Calculated properties

- Pt-Cu-Al compound Pt5Cu3Al2 (C2/m, no. 12): PBEsol enthalpy of formation -0.44 eV/atom